{"compound": "YPd2Si", "space_group": "P63/mmc, No. 194", "system": "neutral Pd self-interstitial, 32-atom host supercell", "method": "DFT (r2SCAN)", "largest displacement of a host atom [angstrom]": 0.268}
{"compound": "VWCr2", "space_group": "P4/mmm, No. 123", "system": "Ta-on-W substitution, substitution level 1/8", "method": "hybrid DFT (HSE06)", "DOS within ~0.4 eV of EF [states/eV per atom]": 0.508}
{"compound": "Ta2NbW4", "space_group": "Cm", "system": "Hf substituting for Ta (8-fold site), 1 in 8", "method": "DFT (PBEsol)", "substitution energy E_sub [eV]": 0.6}
{"compound": "Sr2AuBiO6", "space_group": "C2/m, No. 12", "system": "Pb-on-Sr substitution, substitution level 1/10", "method": "r²SCAN+rVV10", "substitution energy E_sub [eV]": 4.3}
{"compound": "La6As3TeSe2", "space_group": "P-1, No. 2", "system": "neutral vacant La site (next to 3 As, 1 Se and 2 Te), 36-atom host supercell", "method": "DFT (r2SCAN)", "DOS within ~0.4 eV of EF [states/eV per atom]": 0.352}
{"compound": "ScPd5Te", "space_group": "P4/mmm, No. 123", "system": "neutral vacant Sc site, 28-atom host supercell", "method": "DFT (r2SCAN)", "average outward movement of the atoms coordinating the defect site [angstrom]": -0.031, "largest displacement of a host atom [angstrom]": 0.048}
{"compound": "LuPt2Si2", "space_group": "P4/nmm, No. 129", "system": "Hf-on-Lu substitution, substitution level 1/8", "method": "DFT (PBEsol)", "DOS within ~0.4 eV of EF [states/eV per atom]": 0.440}
{"compound": "Ca3Mg3Ni4O12", "space_group": "Cmmm, No. 65", "method": "SevenNet-l3i5 (machine-learned potential)", "atomic volume [A^3/atom]": 12}
{"compound": "Ti7Ni6", "space_group": "R-3m, No. 166", "system": "(10-11)-oriented surface, 12.3 Å thick film", "method": "DFT (r2SCAN)", "mean NN distance [angstrom]": 2.472, "geometric slab thickness excluding atomic radii [angstrom]": 11.62, "separation of the closest pair of atoms [angstrom]": 2.359}
{"compound": "MgCd5S2Te4", "space_group": "Cm", "system": "neutral S vacancy (next to 2 Cd and 2 Mg), 24-atom cell", "method": "evGW0@PBEsol", "calculated maximum bandgap in the neighbourhood of the Fermi energy [eV]": 1.338, "calculated gap between the highest occupied and lowest unoccupied levels [eV]": 1.338}
{"compound": "sodium niobate (NaNbO3)", "space_group": "Pmc21, No. 26", "system": "neutral vacant O site (site 1 of 4), 40-atom host supercell", "method": "hybrid DFT (HSE06)", "remark": "doubtful", "total magnetization of the cell [Bohr magnetons]": 0.000}
{"compound": "SrWO4", "space_group": "P2/c", "system": "(010) surface, 11.6 Å film", "method": "hybrid DFT (HSE06)", "calculated energy gap [eV]": 5.4}
{"compound": "2H-MoSe2", "space_group": "P63/mmc", "system": "Au substituting for Mo, 12.5% Au", "method": "HSE06+D3(BJ)", "calculated gap between the highest occupied and lowest unoccupied levels [eV]": 0.000}
{"compound": "Ba2Sr2P2O", "space_group": "I4/mmm, No. 139", "method": "hybrid DFT (HSE06)", "calculated energy gap [eV]": 1.3}
{"compound": "Pd5AuAs", "space_group": "P4/mmm, No. 123", "system": "In-on-Pd substitution (11-fold site), substitution level 1/20", "method": "DFT (r2SCAN)", "substitution energy E_sub [eV]": -0.2}
{"compound": "CaTi2Ir3", "space_group": "P4/mmm, No. 123", "method": "DFT (PBEsol)", "formation energy per atom [eV/atom]": -0.7}
{"compound": "Ru6Pt", "space_group": "P-3m1, No. 164", "method": "GFN1-xTB (tight binding)", "Hill-averaged shear modulus GH [GPa]": 67.68, "aggregate Young's modulus Y (VRH) [GPa]": 180.4, "single-crystal elastic constant C11 [GPa]": 372.2, "single-crystal elastic constant C12 [GPa]": 119.0, "single-crystal elastic constant C13 [GPa]": 111.7, "single-crystal elastic constant C33 [GPa]": 233.7}
{"compound": "BaSi2", "space_group": "P6/mmm", "system": "Cs substituting for Ba, 12.5% Cs", "method": "rev-vdW-DF2", "DOS within ~0.4 eV of EF [states/eV per atom]": 0.480}
{"compound": "Ni7GaP2", "space_group": "I4/mmm, No. 139", "method": "r²SCAN+rVV10", "calculated energy gap [eV]": 0.0}
{"compound": "Ti2PbN", "space_group": "R-3m, No. 166", "method": "PBEsol+DMFT", "largest persistent d-electron local moment in the paramagnet [Bohr magnetons]": 0.155, "max. instantaneous d moment [Bohr magnetons]": 1.573, "QP mass enhancement": 1.206}
{"compound": "NbRhP", "space_group": "Pnma, No. 62", "system": "neutral P-on-Nb antisite, 24-atom host supercell", "method": "DFT (r2SCAN)", "DOS within ~0.4 eV of EF [states/eV per atom]": 0.487}
{"compound": "W3GeSi5", "space_group": "I4mm", "system": "(110) surface, 9.1 Å film", "method": "HISS", "remark": "doubtful: it includes the strain energy of another functional's geometry", "E_surf [J m-2]": 2.6}
{"compound": "ordered ScSe0.8S0.2", "space_group": "I4/m, No. 87", "system": "(110)-oriented surface, 12.0 Å thick film", "method": "DFT (PBEsol)", "DOS within ~0.2 eV of EF [states/eV per atom]": 0.539}
{"compound": "BaSrSn4O6", "space_group": "Amm2, No. 38", "method": "SCAN", "calculated energy gap [eV]": 0.8}
{"compound": "TiNbGa6", "space_group": "P4/mmm, No. 123", "system": "neutral vacant Nb site, 32-atom host supercell", "method": "HSE12s", "DOS within ~0.4 eV of EF [states/eV per atom]": 0.225}
{"compound": "scandium(III) telluride (Sc2Te3)", "space_group": "R-3c, No. 167", "system": "(0001)-oriented surface, 6.6 Å thick film", "method": "DFT (LDA)", "electron affinity (EA) [eV]": 4.5}
{"compound": "Ba3RaF8", "space_group": "Pm-3m", "method": "DFT (PBEsol)", "atomic volume [A^3/atom]": 20}
{"compound": "WAg", "space_group": "Cmme", "system": "(100) surface, 6.3 Å film", "method": "hybrid DFT (HSE06)", "calculated energy gap [eV]": 0.0}
{"compound": "TaPt5", "space_group": "C2/m, No. 12", "system": "(110)-oriented surface, 14.1 Å thick film", "method": "DFT (r2SCAN)", "mean NN distance [angstrom]": 2.694, "geometric slab thickness excluding atomic radii [angstrom]": 12.81, "separation of the closest pair of atoms [angstrom]": 2.584}
{"compound": "V2Sn3S10", "space_group": "C2/m, No. 12", "system": "isolated sheet, 1-layer", "method": "HSE03", "remark": "doubtful: the cells may be in different spin or electronic states, so their differences needn't come from the stated change", "E_vac − E_VBM [eV]": 6.5}
{"compound": "WPt2Cu", "space_group": "P4/mmm, No. 123", "system": "(110)-oriented surface, 3.9 Å thick film", "method": "EAM (force field)", "E_surf [J m-2]": 2.3}
{"compound": "CoNi2Al4", "space_group": "R-3m, No. 166", "system": "Au-on-Ni substitution, substitution level 1/8", "method": "DFT (r2SCAN)", "a-axis length [angstrom]": 4.037, "c-axis length [angstrom]": 19.56, "mean distance between the dopant and its 11 nearest neighbours [angstrom]": 2.648, "ΔV/V (per-atom volumes) [%]": 2.565}